Simulation summary

orthorhombic Sc$_{6}$MnCo$_{5}$ [Immm, orthorhombic] by r2SCAN meta-GGA => plasma frequency ω$_{p}$ 4.19 eV, RMS Fermi velocity 5.38 ×10⁵ m/s, figure of merit ρ$_{0λ}$ 16.0 ×10⁻¹⁶ Ω m², ħω_p,min 4.02 eV, largest principal plasma frequency 4.41 eV, best-axis ρλ 14.4 ×10⁻¹⁶ Ω m²
tetragonal Pd$_{9}$Pt$_{2}$Ag [P4/mmm, tetragonal] by r2SCAN meta-GGA => plasma frequency ω$_{p}$ 5.22 eV, RMS Fermi velocity 3.34 ×10⁵ m/s, figure of merit ρ$_{0λ}$ 8.01 ×10⁻¹⁶ Ω m², ħω_p,min 4.91 eV, largest principal plasma frequency 5.37 eV, best-axis ρλ 7.51 ×10⁻¹⁶ Ω m²